First-principles data

At the HSE06 level, Be4Te3O [P-43m] shows a lowest ω$_{opt}$(Γ) (< 0 if imaginary) of 105.2 cm-1. According to PET-MAD-S 1.6 (machine-learned potential), Cd1 F6 Li1 Rb1 [P312] has a lowest ω$_{opt}$(Γ) (< 0 if imaginary) of 71.06 cm-1. At the PBEsol level, ZrTi2AgN [P4/mmm] (+2% uniaxial strain along [110], other dimensions held) shows a lowest ω$_{opt}$(Γ) (< 0 if imaginary) of 115.5 cm-1. According to SevenNet-l3i5 (machine-learned potential), BaO$_3$P [Fm-3m, cubic] has a lowest ω$_{opt}$(Γ) (< 0 if imaginary) of -576.8 cm-1. According to HSEsol, ZrPt2Ga [P63/mmc] has a lowest ω$_{opt}$(Γ) (< 0 if imaginary) of 65.95 cm-1. According to PET-OMat-S+D3(BJ) (machine-learned potential), ordered BeHg$_{0.5}$Zn$_{0.5}$S$_2$ [P3m1, trigonal] has a lowest ω$_{opt}$(Γ) (< 0 if imaginary) of 31.23 cm-1. At the HSE06 level, Pb$_3$S$_5$SeSn$_3$ [Cm, monoclinic] (+1.5% isotropic strain within the (100) plane) shows a lowest ω$_{opt}$(Γ) (< 0 if imaginary) of 37.77 cm-1. At the LDA level, As$_3$In$_6$P$_2$Sb [P-4m2, tetragonal] shows a lowest ω$_{opt}$(Γ) (< 0 if imaginary) of 33.71 cm-1. At the MACE-MPA-0 (machine-learned potential) level, MnO$_3$Si [R-3, rhombohedral] shows a lowest ω$_{opt}$(Γ) (< 0 if imaginary) of 165.9 cm-1. According to PBEsol, NiO$_6$SeSr [P312, trigonal] (at 2 gigapascals) has a lowest ω$_{opt}$(Γ) (< 0 if imaginary) of 131.4 cm-1. According to PBEsol, AuMg$_3$Zn$_2$ [P4/mmm, tetragonal] has a lowest ω$_{opt}$(Γ) (< 0 if imaginary) of 74.94 cm-1. According to PET-OMAD-S (machine-learned potential), ordered PbS$_{0.4}$Se$_{0.6}$ [I4/mmm, tetragonal] has a lowest ω$_{opt}$(Γ) (< 0 if imaginary) of 13.72 cm-1. At the r2SCAN level, AsHgSb [P3m1, trigonal] shows a lowest ω$_{opt}$(Γ) (< 0 if imaginary) of 47.23 cm-1. According to MACE-MPA-0 (machine-learned potential), ScAl4P3Se3 [Pmm2] has a lowest ω$_{opt}$(Γ) (< 0 if imaginary) of 38.64 cm-1. At the HSE12s level, AlGaTe$_3$ [Cc, monoclinic] (+2% isotropic strain within the (100) plane) shows a lowest ω$_{opt}$(Γ) (< 0 if imaginary) of 36.96 cm-1. According to PET-OMat-S (machine-learned potential), Ba4Mg [I4/m] has a lowest ω$_{opt}$(Γ) (< 0 if imaginary) of 39.82 cm-1.